bare NiAl(110), surface Al atom (bonded to 6 Ni and 3 Al, and to Cl and Mo of the adsorbate; 0.1 Å above the adsorbate-free surface's top heavy atom) beside reacted MoOCl4 (split into Cl3MoO (on Al and Ni) and Cl (on Al and Ni)), coverage 1.08 per nm²
functional: r²SCAN ΔSCF on r²SCAN+rVV10 geometries
remark: its lab check passed, but had no case like this; other products may be lower
core-level Al 2p3/2 binding-energy shift (relative to the substrate's own line): 0.51 eV
initial-state part of the Al 2p3/2 shift (relative to the substrate's own line): 0.60 eV
final-state (screening) part of the Al 2p3/2 shift (relative to the substrate's own line): -0.09 eV

strontium-doped HfO2 in the polar Pca2_1 phase, Sr on 3.12% of cation sites with compensating V_O on 1.56% of O sites, (111) film, -2% biaxial strain, Hf31SrO63 SQS cell, homogeneous polarization switching via Pbcm with O crossing the cation planes
functional: PBEsol
remark: the same calculation in r2SCAN+rVV10 missed its lab check; real films switch at far lower fields
intrinsic coercive field from the path's steepest slope (forward): 18.6 MV/cm
intrinsic coercive field from the path's steepest slope (backward): 21.5 MV/cm

a-SiO2 surface terminated by 4.1 Si-CH3 nm⁻², reaction HfCp(NMe2)3 → Hf(C5H5)(NMe2)2* + NMe2* (opening one of the surface's Si-O bonds; HfCp(NMe2)3 = (cyclopentadienyl)tris(dimethylamido)hafnium), A = 1.45 nm² per cell
functional: HSE06-D3(BJ)//r²SCAN+rVV10
remark: r2SCAN+rVV10 missed its lab check on barriers; an unconfirmed saddle; may include the release of crowding strain; one patch of a glass that a learned potential made; the slab may have a lower form
activation barrier (from the adsorbed state): 1.16 eV
transition-state energy (relative to the separated reactants): 0.26 eV

diamond cubic Si [Fd-3m], Nb on Si's site, charge +1, Nb relaxed off the site, no free-carrier scattering
functional: r²SCAN + T-matrix and Boltzmann transport
remark: this method missed its lab check on dopants that give free carriers
lattice thermal conductivity at 300 K (1e17 defects/cm³): 164 W/(m K)
lattice thermal conductivity at 300 K (1e18 defects/cm³): 158 W/(m K)
lattice thermal conductivity at 300 K (1e19 defects/cm³): 127 W/(m K)
lattice thermal conductivity at 300 K (1e20 defects/cm³): 64.6 W/(m K)

wurtzite ZnO [P63mc], N on O's site, charge -1, no free-carrier scattering, 1e20 defects/cm³
functional: HSE06 (partly with r²SCAN force constants) + T-matrix and Boltzmann transport
remark: the same calculation in r2SCAN missed its lab check on dopants that give free carriers; the longest shear waves are probably too slow
mean phonon-defect scattering rate from the mass change alone (0.5 THz): 9.8e-06 ns⁻¹
mean phonon-defect scattering rate from the mass change alone (1 THz): 0.00014 ns⁻¹

Langmuir–Hinshelwood step RhCl(PF3)2* + Zn(C2H5)* → Rh(PF3)2* + Zn(C2H5)Cl* on Rh(111)
functional: RPBE//rev-vdW-DF2
remark: only an estimate, as no saddle converged; a reactant or product has no intact minimum
activation barrier from the separately adsorbed reactants: 0.51 eV

pristine W(110), reaction HfCl4 → HfCl3* + Cl* at a full inhibitor layer of trimethoxy(phenyl)silane (bound by SiPh(OMe)3 → SiC9H13O3* + ½ H2; 1.3 per nm²), at a gas pressure of 10 Pa, in a 1.48 nm² simulation cell
functional: transition-state theory on optB88-vdW//r²SCAN+rVV10
remark: not checked against measurements; with estimated vibrations
log10 of the net rate per site in s⁻¹, ignoring competing reactions (150 °C): 4.2
log10 of the net rate per site in s⁻¹, ignoring competing reactions (250 °C): 4.1
log10 of the net rate per site in s⁻¹, ignoring competing reactions (350 °C): 3.5

dissociation of adsorbed CHCHCCH into adsorbed CHCCHC and H on Cu(111)
functional: RPBE//rev-vdW-DF2
remark: not checked against measurements
reaction energy (each species adsorbed separately): 1.10 eV

V_O near the a-HfO2/a-InGa3Zn2O8 interface, z = 5.0 Å into a-InGa3Zn2O8 (z = 0 at interface 1), bonding neighbors: 2 Ga, 1 Zn
functional: TASK
remark: one site in one model; a metastable level in HSE06; the glass itself may hold the carrier; the same calculation in HSE06 missed its lab check
transition level above valence band of amorphous InGa3Zn2O8 (+1/0): 1.74 eV

the transition state of the gas-phase reaction NH3 + Si(OCH3)(OSiH3)3 → Si(OH)(OSiH3)3 + CH3NH2, singlet path; second reactant: a molecular model of a methoxy group; surface modeled: silica
functional: ωB97X-D3(BJ)
H-N distance (breaking bond): 1.01 Å
H-N Mayer bond order (breaking bond): 0.98
C-O distance (breaking bond): 2.04 Å
C-O Mayer bond order (breaking bond): 0.37
H-O distance (forming bond): 2.18 Å
H-O Mayer bond order (forming bond): 0.00

amorphous InGaZnO4 cooled from the melt at 3 K/ps, O atom (bonded to 1 In, 1 Ga and 1 Zn; 2.91 Å from the defect) at interstitial H (charge -1; as H on metal; nearest metals Zn at 1.7 Å, In at 2.0 Å, Ga at 2.4 Å, Zn at 3.0 Å and Ga at 3.1 Å)
functional: HSE06 on r²SCAN geometries
remark: such values missed their lab check; a learned potential made the glass; usually not the lowest form at this charge
quadrupole coupling C_Q of ¹⁷O: 5.53 MHz

SiH adsorbed on Si-terminated Mo3Si(110)
functional: rev-vdW-DF2
remark: some starts fell apart, so it may be short-lived
net Bader charge on the adsorbate: -0.14 e
work function change on adsorption (one adsorbate per 1.35 nm²): -0.03 eV
highest harmonic wavenumber of the adsorbate: 2117 cm-1

amorphous In-Ga oxide (In:Ga = 1:2), Ga atom (bonded to 4 O at 1.80 to 1.86 Å), defect-free, quenched sample 2
functional: HSE06 on r²SCAN geometries
remark: such values missed their lab check; a learned potential made the glass
quadrupole coupling C_Q of ⁷¹Ga: 18.6 MHz

o-Hf0.5Zr0.5O2(100)/a-SiO2 heterostructure, mean line of the regular Hf atoms inside the orthorhombic Hf0.5Zr0.5O2 in a stack
functional: HSE06 ΔSCF
remark: one small model of the interface; the alloy is an ordered stand-in
difference of the Hf 4f binding energy from that of gaseous HfF4 (the solid's counted from the valence band maximum of orthorhombic Hf0.5Zr0.5O2, and the gas's from the vacuum level): -11.66 eV

elemental ruthenium [P63/mmc, hexagonal], adsorbed atomic N on the (0001) surface, N coordinated to 2 Ru at the edge and 2 Ru at the base of the A step (close-packed, square microfacet), unreconstructed stepped (01-19) surface, 10.5 Å mean terrace width, A/B steps alternating, 1 N every 8.1 Å along the step
functional: PBEsol
height above the unrelaxed step edge: -0.44 Å
offset from the unrelaxed step edge towards the lower terrace: 1.35 Å
shortest N-Ru distance: 1.99 Å

a shorted capacitor of wurtzite Al0.67Sc0.33N (0001) between Zr-ended ZrN(111) electrodes, 8 cation planes thick, ordered alloy with zigzag chains of the rarer cation, rock-salt ZrN strained to fit the film, abrupt single-domain model
functional: r²SCAN+rVV10
remark: not checked against measurements
lower principal strain of the electrode to fit the film (positive if tensile): 0.5 %
higher principal strain of the electrode to fit the film (positive if tensile): 1.0 %

gas-phase electron-impact dissociative ionization e + HfCl3Br → HfCl3⁺ + Br + 2e
functional: B2GP-PLYP-D3(BJ)//ωB97X-D3(BJ)
remark: not checked against measurements
thermochemical threshold energy at 0 K: 12.36 eV

crystalline InGaZnO4 (R3m) at a substitutional Hf doping level of 3.1×10²¹/cm³ (Ga-site fraction 25%), non-SOC calculation, crystal with distinct Ga and Zn layers, ordered array of charge-neutral dopants, undoped lattice constants from r2SCAN
functional: LAK on r²SCAN geometries
remark: the same calculation in HSE06 missed its lab check
optical effective mass along c (undoped host with as many electrons in rigid bands): 0.960 m_e
optical effective mass perpendicular to c (undoped host with as many electrons in rigid bands): 0.555 m_e

molybdenum [Im-3m, cubic], free-standing 1.12 nm thick (110) film, 5 atomic layers thick, top surface covered by an ordered nitrogen overlayer at 7.1 atoms nm⁻²
functional: RPBE on rescaled r²SCAN geometries
remark: this method missed its lab check on elements' work functions
work function (mean of the top and bottom faces): 4.87 eV

hydroxylated m-ZrO2(-111) with 4.5 bridging OH/nm², reaction O-H* + Hf(NMe2)4 → O-Hf(NMe2)3* + HNMe2 (Hf(NMe2)4 = tetrakis(dimethylamido)hafnium) at a full inhibitor layer of butanethiol (bound by BuSH + OH* → C4H9S* + H2O; 3.0 per nm²), less one molecule per cell,, A = 1.33 nm² per cell
functional: HSE06-D3(BJ)//r²SCAN+rVV10
remark: not checked against measurements
reaction energy (from the separated reactants to the adsorbed products): -1.32 eV

ScNi [Pm-3m, cubic], orientation-averaged, single crystal, diffuse surface scattering (p = 0)
functional: PBEsol + a Boltzmann size-effect model
remark: not checked against measurements; its bulk resistivity comes from a calculation that missed its lab check
thin-film resistivity at 295 K (5 nm thick): 15.3 μΩ cm
thin-film resistivity at 295 K (10 nm thick): 11.7 μΩ cm
thin-film resistivity at 295 K (20 nm thick): 9.84 μΩ cm
thin-film resistivity at 295 K (50 nm thick): 8.78 μΩ cm

reaction GaCl2I(g) + e⁻ → GaClI⁺(g) + Cl⁻(g) + e⁻
functional: B2GP-PLYP-D3(BJ)//ωB97X-D3(BJ)
remark: not checked against measurements
thermochemical threshold energy at 0 K: 8.17 eV

the transition state of the gas-phase silylation Hf(CH3O)4 + SiH4 → Hf(CH3O)3(SiH3) + CH3OH, singlet path
functional: ωB97X-D3(BJ)
magnitude of the imaginary frequency: 939 cm-1
total Hirshfeld charge on the first reactant's atoms: 0.14 e

strontium titanium trioxide [Pm-3m, cubic], cubic perovskite structure, in tension along [100], other stresses relaxed
functional: r2SCAN
remark: in r2SCAN the structure is unstable, or nearly so, even before it's strained
distance between the Ti-O neighbours that the load stretches most (at 12.5% tensile strain): 2.197 Å
distance between the Ti-O neighbours that the load stretches most (at 15% tensile strain): 2.246 Å
distance between the Ti-O neighbours that the load stretches most (at 17.5% tensile strain): 2.295 Å
distance between the Ti-O neighbours that the load stretches most (at 20% tensile strain): 2.344 Å
distance between the Ti-O neighbours that the load stretches most (at 22.5% tensile strain): 2.393 Å
distance between the Ti-O neighbours that the load stretches most (at 25% tensile strain): 2.442 Å

a regular O atom near the interface of amorphous Al2O3 on bixbyite In2O3(001), 1.2 Å into the amorphous Al2O3 from interface 1, total charge +1, reaction: O-H → H on another O, sought towards the channel's middle
functional: r²SCAN + transition-state theory with a kT/h prefactor
remark: one path at one site in one model; not checked against measurements
log10 of the zero-point-corrected forward rate per second (at 125 °C): -1.7
log10 of the zero-point-corrected forward rate per second (at 400 °C): 4.5

the gas-phase dissociation SnH2(OH2)⁻ (in loosely held pieces) → SnH(OH2) + H⁻
functional: ωB97M-V//ωB97X-D3(BJ)
remark: not checked against measurements
dissociation energy at 0 K: 3.05 eV

gaseous CH3I, name: iodomethane
functional: binary-encounter-Bethe (BEB) theory on Hartree-Fock orbitals with an ωB97M-V threshold
remark: not checked against measurements
total electron-impact ionization cross section at 10 eV: 0.288 Å²
total electron-impact ionization cross section at 12 eV: 1.24 Å²
total electron-impact ionization cross section at 15 eV: 2.64 Å²
total electron-impact ionization cross section at 20 eV: 4.66 Å²
total electron-impact ionization cross section at 30 eV: 7.10 Å²
total electron-impact ionization cross section at 50 eV: 8.60 Å²

V_O defect in amorphous In2O3, N = 180 atoms, sample 7
functional: r2SCAN
remark: a learned potential made the glass; not checked against measurements; corrected for the glass's own relaxation
long-range migration barrier from the deepest site (charge +2): 1.59 eV

reactant complex of the gas-phase protolysis MoOF4 + HN(CH3)2 → MoO(N(CH3)2)F3 + HF, singlet state
functional: ωB97X-D3(BJ)
H-F distance (bond that the reaction forms): 2.53 Å
H-F Mayer bond order (bond that the reaction forms): 0.00

I4/mmm Pt2Si(112) under a thin melt-quenched SiO2 layer, layer of 40 atoms per nm², mean of 2 samples, 137 Å² surface cell
functional: r²SCAN + Boltzmann transport
remark: this method missed its lab check on pure metals; a learned potential made the layer
diffuseness 1 - p of electron scattering (share of drift momentum lost, 0 if specular): 0.889
added resistivity times thickness per surface of a thick film (averaged over current directions): 26.66 μΩ cm nm
added resistivity times thickness per surface of a thick film (current along [11-1]): 23.44 μΩ cm nm
added resistivity times thickness per surface of a thick film (current along [1-10]): 29.82 μΩ cm nm

a bilayer of H-WSTe (Te-W-S from the bottom) on MoSe2 in AbA CbC stacking, sites lettered from the bottom, anions in capitals, strained to a common lattice
functional: optB86b-vdW
remark: not checked against measurements
valence band maximum relative to the vacuum above: -5.975 eV
conduction band minimum relative to the vacuum above: -5.296 eV

BF_ads on platinum (111)
functional: r²SCAN+rVV10//rev-vdW-DF2
remark: the same calculation in rev-vdW-DF2 missed its lab check
formation energy (against BH3(g), HF(g) and H2(g)): -3.77 eV